Computed values

With transition-state theory on ωB97M-V//PBE0-D3(BJ), we obtain for the gas-phase reaction SnMe3(NEt2) → SnMe3(NHEt) + C2H4 (remark: not checked against measurements) a log10 of the high-pressure rate constant in s⁻¹ (200 °C) of -14.6, a log10 of the high-pressure rate constant in s⁻¹ (300 °C) of -9.7 and a log10 of the high-pressure rate constant in s⁻¹ (400 °C) of -6.3.
With transition-state theory on PBE0-D3(BJ), we obtain for the gas-phase reaction Zr(iPr)(OMe)3 → ZrH(OMe)3 + propene (remark: not checked against measurements) a log10 of the high-pressure rate constant in s⁻¹ (200 °C) of -2.5, a log10 of the high-pressure rate constant in s⁻¹ (300 °C) of 0.2 and a log10 of the high-pressure rate constant in s⁻¹ (400 °C) of 2.1.
With transition-state theory on CCSD(T)//PBE0-D3(BJ), we obtain for the gas-phase reaction GeH3(NiPr2) → GeH3(NHiPr) + propene (remark: not checked against measurements) a log10 of the high-pressure rate constant in s⁻¹ (200 °C) of -16.5, a log10 of the high-pressure rate constant in s⁻¹ (300 °C) of -11.3 and a log10 of the high-pressure rate constant in s⁻¹ (400 °C) of -7.6.
Calculations on the gas-phase reaction Ga(NEtMe)3 → GaH(NEtMe)2 + MeN=CHMe with transition-state theory on ωB97M-V//PBE0-D3(BJ) (remark: not checked against measurements) yield a log10 of the high-pressure rate constant in s⁻¹ (200 °C) of -5.3, a log10 of the high-pressure rate constant in s⁻¹ (300 °C) of -2.1 and a log10 of the high-pressure rate constant in s⁻¹ (400 °C) of 0.1.
With transition-state theory on ωB97M(2)//PBE0-D3(BJ), we obtain for the gas-phase reaction Hf(OMe)3(OiPr) → HfH(OMe)3 + Me2CO (remark: not checked against measurements; the saddle lies below the separated products) a log10 of the high-pressure rate constant in s⁻¹ (200 °C) of -7.6, a log10 of the high-pressure rate constant in s⁻¹ (300 °C) of -3.9 and a log10 of the high-pressure rate constant in s⁻¹ (400 °C) of -1.3.
Calculations on the gas-phase reaction SiH3(nBu) → SiH4 + C4H8 (C4H8: 1-butene) with transition-state theory on PBE0-D3(BJ) (remark: not checked against measurements) yield a log10 of the high-pressure rate constant in s⁻¹ (200 °C) of -20.4, a log10 of the high-pressure rate constant in s⁻¹ (300 °C) of -14.6 and a log10 of the high-pressure rate constant in s⁻¹ (400 °C) of -10.5.
With transition-state theory on ωB97M-V//PBE0-D3(BJ), we obtain for the gas-phase reaction TeHMe → Te + CH4 (remark: not checked against measurements; the products need a change of spin) a log10 of the high-pressure rate constant in s⁻¹ (200 °C) of -5.6, a log10 of the high-pressure rate constant in s⁻¹ (300 °C) of -2.3 and a log10 of the high-pressure rate constant in s⁻¹ (400 °C) of 0.0.
Calculations on the gas-phase reaction AsH2(OtBu) → AsH2(OH) + Me2C=CH2 with transition-state theory on ωB97M-V//PBE0-D3(BJ) (remark: not checked against measurements) yield a log10 of the high-pressure rate constant in s⁻¹ (200 °C) of -11.9, a log10 of the high-pressure rate constant in s⁻¹ (300 °C) of -7.4 and a log10 of the high-pressure rate constant in s⁻¹ (400 °C) of -4.1.
With transition-state theory on r2SCAN-D4//PBE0-D3(BJ), we obtain for the gas-phase reaction GaCl2(OMe) → GaHCl2 + HCHO (remark: not checked against measurements) a log10 of the high-pressure rate constant in s⁻¹ (200 °C) of -4.1, a log10 of the high-pressure rate constant in s⁻¹ (300 °C) of -1.2 and a log10 of the high-pressure rate constant in s⁻¹ (400 °C) of 1.0.
With transition-state theory on CCSD(T)//PBE0-D3(BJ), we obtain for the gas-phase reaction Sn(OMe)4 → SnH(OMe)3 + HCHO (remark: not checked against measurements) a log10 of the high-pressure rate constant in s⁻¹ (200 °C) of -10.9, a log10 of the high-pressure rate constant in s⁻¹ (300 °C) of -6.7 and a log10 of the high-pressure rate constant in s⁻¹ (400 °C) of -3.7.
Calculations on the gas-phase reaction TaHCl4 → TaCl3 + HCl with transition-state theory on PBE0-D3(BJ) (remark: not checked against measurements; the saddle lies below the separated products; a ground state's spin is unsure) yield a log10 of the high-pressure rate constant in s⁻¹ (200 °C) of -12.8, a log10 of the high-pressure rate constant in s⁻¹ (300 °C) of -8.2 and a log10 of the high-pressure rate constant in s⁻¹ (400 °C) of -4.9.
With transition-state theory on CCSD(T)//PBE0-D3(BJ), we obtain for the gas-phase reaction NbO(OtBu)3 → NbO(OH)(OtBu)2 + Me2C=CH2 (remark: not checked against measurements) a log10 of the high-pressure rate constant in s⁻¹ (200 °C) of -10.8, a log10 of the high-pressure rate constant in s⁻¹ (300 °C) of -6.4 and a log10 of the high-pressure rate constant in s⁻¹ (400 °C) of -3.2.